KNbSe2 (potassium niobium selenide) (P63/mmc, No. 194) was studied in DFT-HSE06, where its computed smallest valence-to-conduction band separation at the same k-point equals 1.42 eV.